α-cristobalite SiO2(101) with 4.9 NH2 per nm², band of the N-H stretch of weakly hydrogen-bonded NH bonded to two Si (one mode per cell) at the reacting site after the step N-H* + SiMe3(NMe2) → N-SiMe3* + HNMe2, 1.6 nm² cell by PBEsol (remark: one of several forms of this termination; the product may have lower forms) → mean length of the stretching bonds 1.040 Å
(2×1)-reconstructed Si(100) surface with each dimer atom capped by a single H, band of the symmetric B-Cl stretch of Cl bonded to B (mixed with the motion of the slab's own bonds; Si-B stretch of B bonded to two Cl and Si; one mode per cell) at the reacting site after the step Si-H* + BCl3 → Si-BCl2* + HCl, slab model with a cell area of 1.2 nm² by rev-vdW-DF2 (remark: the product may have lower forms) → mean length of the stretching bonds 1.758 Å